According to r2SCAN+U, KLaMnWO6 (P21) has a mean Bader basin volume (K) of 16.7 Å³, a mean Bader basin volume (La) of 17.6 Å³, a mean Bader basin volume (Mn) of 9.7 Å³, a mean Bader basin volume (W) of 8.5 Å³ and a mean Bader basin volume (O) of 13.0 Å³.